Simulation summary

formula, space group, system, measured, theory, remark, result
TmSmFe4Co13, R3m, -, -, GGA-PBE, -, lattice parameter a 8.328 angstrom; lattice parameter c 12.21 angstrom
In4TeSe2S, P3m1, -, -, r²SCAN+rVV10, without LO-TO splitting, highest phonon wavenumber at q = 0 (without LO–TO splitting) 254 cm-1
Nb2O5, Pmmn, -, Nb2O5 (phase not stated): electron mass 3 m_e (density-of-states), GGA-PBEsol, -, me* 0.59 m_0
Co2Ni2Ru, R-3m, -, -, PET-OMat-S (machine-learned potential), not the ground state, volume per atom 11.6 Å^3/atom
CdHgS2, P3m1, -1.2% biaxial strain in the (10-10) plane, -, PET-OMAD-S (machine-learned potential), without LO-TO splitting, highest phonon wavenumber at q = 0 (without LO–TO splitting) 295 cm-1
perovskite barium zirconium trisulfide, Pnma, biaxially strained by +3% in the (100) plane, -, r²SCAN, doubtful, "orientationally averaged electronic relative permittivity εr,∞ 6.617; direction-averaged n(0) 2.572"
Ru2Co2Cu3Al7, P4mm, -, -, r²SCAN, -, magnetic moment 0.04 μB per atom
Zn3MoN4, P21, -, -, WC, -, calculated energy band gap 0.36 eV